Li2CuF5 (C2/c) | r2SCAN shifted to the HSE06 gap | onset of direct absorption at 1 per μm 3.80 eV | calculated onset above band gap 0.06 eV | onset of direct absorption at 10 per μm 4.28 eV | direct absorption at 589 nm 0.00 per μm | efficiency of an ideal solar cell 0.5 μm thick by direct absorption 0.2 %
FePtO4 (I41md) | r2SCAN+U | field gradient Vzz (Fe) 5.20 ×10²¹ V/m² | field gradient's asymmetry (Fe) 0.79
GaP3O9 (P21/c) | HSE06 hybrid DFT | calculated least direct gap 7.41 eV | calculated band gap with spin-orbit coupling 7.41 eV
KLiS (P4/nmm) | r2SCAN meta-GGA | mean Bader basin volume (K) 21.7 Å³ | mean Bader basin volume (Li) 3.6 Å³ | mean Bader basin volume (S) 39.3 Å³
Cu5V2O10 (P21/c) | r2SCAN shifted to the HSE06 gap | onset of direct absorption at 1 per μm 3.14 eV | calculated onset above band gap 0.21 eV | onset of direct absorption at 10 per μm 3.25 eV | direct absorption at 589 nm 0.00 per μm | efficiency of an ideal solar cell 0.5 μm thick by direct absorption 3.0 %
Rh3Sb (Pm-3m) | r2SCAN meta-GGA | mean Bader charge (Rh) -0.25 e | mean Bader charge (Sb) 0.74 e
β-gallium selenide (P6_3/mmc) | r2SCAN+rVV10 | elastic constant (C11) 104 GPa | elastic constant (C12) 27.3 GPa | elastic constant (C13) 9.4 GPa | elastic constant (C33) 34.5 GPa | elastic constant (C44) 9.0 GPa
TiPd3Al2 (P4/mmm) | r2SCAN meta-GGA | elastic constant (C11) 198 GPa | elastic constant (C12) 148 GPa | elastic constant (C13) 148 GPa | elastic constant (C33) 217 GPa | elastic constant (C44) 89.4 GPa | elastic constant (C66) 77.8 GPa
LaSi2P6 (Cmc2_1) | r2SCAN meta-GGA | nearest neighbours (Si–P) 2.18 Å | nearest neighbours (P–P) 2.19 Å | nearest neighbours (La–P) 2.97 Å
Ag2CrO5 (C2/c) | r2SCAN meta-GGA | bulk over shear modulus 3.30 | longitudinal sound speed 4.10 km/s | transverse sound speed 1.90 km/s | mean sound speed 2.14 km/s | Debye temperature 265 K | minimum lattice thermal conductivity 0.76 W/(m K)
C14H12N4O4 (Pc) | r2SCAN+rVV10 | mean Bader basin volume (C) 10.1 Å³ | mean Bader basin volume (H) 5.5 Å³ | mean Bader basin volume (O) 16.8 Å³ | mean Bader basin volume (N) 11.3 Å³
Zr6Fe2Ag (Immm) | r2SCAN meta-GGA | net magnetic moment 0.00 μB/atom